{"compound": "BaMg3S4", "space_group": "Pm", "method": "DD-RSH-CAM with spin-orbit coupling", "calculated DD-RSH-CAM minimum direct gap minus fundamental gap [eV]": 0.55}
{"compound": "TlYTe₂", "space_group": "R3̄m", "method": "DD-RSH-CAM with spin-orbit coupling", "calculated DD-RSH-CAM minimum direct gap minus fundamental gap [eV]": 0.86}
{"compound": "KLi₂PS₄", "space_group": "I4̄2m", "method": "DD-RSH-CAM", "calculated DD-RSH-CAM minimum direct gap minus fundamental gap [eV]": 0.00}
{"compound": "InGaN₂", "space_group": "Pna2₁", "method": "DD-RSH-CAM with spin-orbit coupling", "calculated DD-RSH-CAM minimum direct gap minus fundamental gap [eV]": 0.00}
{"compound": "InBr", "space_group": "Cmcm", "method": "DD-RSH-CAM with spin-orbit coupling", "calculated DD-RSH-CAM minimum direct gap minus fundamental gap [eV]": 0.34}
{"compound": "GeSeS", "space_group": "Cc", "method": "DD-RSH-CAM with spin-orbit coupling", "calculated DD-RSH-CAM minimum direct gap minus fundamental gap [eV]": 0.12}
{"compound": "BaSrIn₄P₄", "space_group": "P3̄m1", "method": "DD-RSH-CAM with spin-orbit coupling", "calculated DD-RSH-CAM minimum direct gap minus fundamental gap [eV]": 0.00}
{"compound": "Tl₃BiF₆", "space_group": "R3", "method": "DD-RSH-CAM with spin-orbit coupling", "calculated DD-RSH-CAM minimum direct gap minus fundamental gap [eV]": 0.27}